Calculations on S substituting for Br in Ba2AuO2Br (R-3m) (1 in 4) with vdW-DF2 yield a substitutional energy of 2.3 eV.

With r²SCAN+D3(BJ)-ATM, we obtain for substitutional H on the O site (site 2 of 3) in theta-aluminum oxide (site fraction 1/36) (remark: doubtful: a missing or small moment may come from starting with too little spin, or none) a substitutional energy of 8.9 eV.